Calculated properties

[r²SCAN+D4] Hg3TeSe2 (C2, #5): formation energy from the elements = -0.22 eV/atom
[DFT-r2SCAN] Ba3MgSi2O8 (P-3m1, #164): mean atomic volume = 14.2 Å3/atom